When Cr6Cu2CN in Fm-3m is calculated with r²SCAN (remark: doubtful: the cell and its end members may not have kept one structure), the Cr3CuN–Cr3CuC mixing energy (Pm-3m endmembers as reference) is 1.752 meV/atom.